Computed values

amorphous In-Zn oxide (In:Zn = 1:2), O atom (bonded to 2 In and 2 Zn; to 2 In and 3 Zn without the defect; 3.44 Å from the defect) at an O vacancy holding two H (charge +2; as one H on metal and a hydroxyl; the missing O was bonded to 2 In and 2 Zn; nearest metals In at 2.1 Å, Zn at 2.1 Å, Zn at 2.4 Å, In at 2.8 Å and Zn at 3.0 Å) by r2SCAN (remark: not checked against measurements; a learned potential made the glass; without the cell's charged background, about 0.2 eV higher per unit of positive charge; with the core hole its sign may differ) → initial-state ΔBE(O 1s) vs. the O mean in the defect-free film -0.29 eV, initial-state chemical shift of the O 1s XPS binding energy from the same atom's defect-free value 0.06 eV
amorphous InGaZnO_x (In/Ga/Zn molar ratio 3/2/1), O atom (bonded to 2 In and 1 Ga; 3.65 Å from the defect) at an O vacancy holding one H (charge -1; as H on metal; the missing O was bonded to 1 In, 1 Ga and 2 Zn; nearest metals Ga at 1.8 Å, Zn at 1.8 Å, In at 2.4 Å, Zn at 2.4 Å and Ga at 2.6 Å) by r2SCAN (remark: such values missed their lab check; a learned potential made the glass; it may ionize in a larger cell; metals trap two of the electrons, and in HSE06 such forms are almost never as stable as charge +1) → NQCC C_Q for ¹⁷O 3.47 MHz, EFG tensor asymmetry 0.69
amorphous InGaZnO_x (In/Ga/Zn molar ratio 4/1/1), O atom (bonded to 3 In at 2.01 to 2.29 Å), quenched structure 7, no defects by HSE06 on r2SCAN geometries (remark: such values missed their lab check; a learned potential made the glass) → NQCC C_Q for ¹⁷O 5.65 MHz
otherwise H-covered Si(001)-2×1 with rebonded SB steps, reaction In(CH3)3(g) → In(CH3)2* + CH3* (dissociative adsorption) at two neighbouring rebonded atoms at a step's foot (bare Si and bare Si), 4.73 nm² cell by HSE06-D3(BJ)//r2SCAN+rVV10 (remark: not checked against measurements) → adsorption energy of the reactant before it reacts (negative values mean binding) -0.88 eV, E_rxn (product vs. separated reactants) -3.45 eV
NH2/NH3-terminated GaN(0001) (3:1, one ligand on every top Ga) after NH2-to-Cl exchange at 2.9 sites/nm², reaction NH2(surface) + 1/2 Cl2(g) → Cl(surface) + 1/2 N2(g) + H2(g), in-plane supercell area: 1.05 nm2 by RPBE//r2SCAN+rVV10 (remark: not checked against measurements; the polar slab has an unscreened field) → avg. reaction energy, zero to current coverage -1.18 eV
gaseous Co(NO), name: nitrosylcobalt by G0W0@ωB97X-D3(BJ)//ωB97X-D3(BJ) (remark: not checked against measurements; a ground state's spin is unsure; spin-contaminated; lacks the spin-orbit correction) → binding energy of the occupied level numbered 19 from the HOMO, degenerate sets counted once 34.9 eV
Q³ α-cristobalite SiO2(101) surface (4.9 SiOH nm⁻²), band of the O-H stretch of weakly hydrogen-bonded OH bonded to Si (the lower in wavenumber of 2 such; 2 modes per cell) at the reacting site before the step O-H* + SiMe3(NEt2) → O-SiMe2(NEt2)* + CH4, slab model with a cell area of 1.6 nm² by rev-vdW-DF2 (remark: such values missed their lab check in r2SCAN+rVV10) → intensity-weighted mean harmonic frequency 3539 1/cm
Ga in place of one Co atom in the top plane of the Co/Si-terminated CoSi2(110) surface by rev-vdW-DF2 (remark: this method missed its lab check on pure metals) → substitution energy of Ga for Co (Ga referenced to gas-phase GaH3 minus 3/2 H2, Co to ferromagnetic bulk Co) -1.00 eV, E_segr from a like site at 3.8 Å depth to this site (negative if exothermic) -1.86 eV